- YPdBC, (100) surface slab, about 9 Å thick (on the ordered crystal's own axes), with Cu for the outermost Pd: hybrid DFT (HSE06) average DOS within approximately ±0.2 eV of the Fermi level 0.242 states/eV per atom
- Ca2Ru2O7 [I4_1/amd], Se_Ru, 1 in 8: DFT (r2SCAN) average DOS within approximately ±0.4 eV of the Fermi level 0.578 states/eV per atom
- Ti4Al5 [I4/mmm], neutral Ti-on-Al antisite (next to 8 Al and 4 Ti), 27-atom cell: hybrid DFT (HSE06) average DOS within approximately ±0.4 eV of the Fermi level 0.595 states/eV per atom
- LiTbSe2 (11-20) [R-3m], 8.1 Å film: DFT-PBEsol VBM depth below vacuum 4.30 eV